DFT results

We ran r²SCAN+rVV10 with HSE06 band edges on tetragonal V₈N(100)/rhombohedral LaAlO₃(112̄0) (remark: this method failed a lab check: a barrier's change between two metals on one substrate) and found that its barrier height Φ_Bn is 1.00 eV and its barrier height Φ_Bp is 4.24 eV.
We ran r²SCAN with HSE06 band edges on PtSi on a ZnSe(110) substrate (remark: this method failed a lab check: a barrier's change between two contacts on one III–V crystal; this method failed a lab check: a barrier's change between two nitrides or other such compounds on Si or Ge) and found that its barrier height Φ_Bn is 1.18 eV and its barrier height Φ_Bp is 1.11 eV.
We ran r²SCAN+rVV10 with HSE06 band edges on the Sb(011̄2)/monolayer GeSe contact (remark: this method failed a lab check: a barrier's change between two contacts, against spectra) and found that its barrier height Φ_Bn is 1.02 eV and its barrier height Φ_Bp is 0.847 eV.
We ran r²SCAN+rVV10 with HSE06 band edges on B2 TbMg(110)/cubic ZnS(110) (remark: this method failed a lab check: a barrier's change between two metals on one substrate; 4f levels left out) and found that its barrier height Φ_Bn is 0.813 eV and its barrier height Φ_Bp is 2.59 eV.
When Imm2 Cu2GeTe3(101) on Pmn21 Cu2MgSiSe4(110) is calculated with r²SCAN+rVV10 with HSE06 band edges (remark: this method failed a lab check: a barrier's change between two metals on one substrate), the barrier height Φ_Bn is 1.07 eV and the barrier height Φ_Bp is 1.05 eV.
When the TiSe₂/monolayer α-In₂Se₃ (octahedral In down) contact is calculated with r²SCAN+rVV10 with HSE06 band edges (remark: this method failed a lab check: a barrier's change between two contacts, against spectra), the barrier height Φ_Bn is 0.127 eV and the barrier height Φ_Bp is 1.41 eV.
When cubic HfB₁₂(100)/monoclinic TaON(100) is calculated with r²SCAN+rVV10 with HSE06 band edges (remark: this method failed a lab check: a barrier's change between two metals on one substrate), the barrier height Φ_Bn is 0.314 eV and the barrier height Φ_Bp is 2.76 eV.
When a film of Ag(111) on LiYF₄(112) is calculated with r²SCAN+rVV10 with HSE06 band edges, the barrier height Φ_Bn is 4.13 eV.